First-principles data

When Ag2Cu2TiS4 in I-42m is calculated with DFT (r2SCAN), the maximum longitudinal piezoelectric coefficient e_33* is 0.26 C/m2, the piezoelectric coefficient d_33 maximized over crystal orientation is 7.9 pC/N, the highest shear-mode piezoelectric charge coefficient is 19.7 pC/N, the hydrostatic piezoelectric strain coefficient (magnitude) is 0.0 pC/N, the largest longitudinal open-circuit electric field per unit uniaxial stress is 97.0 mV m/N and the square of the maximum thickness-mode electromechanical coupling factor is 0.9 %.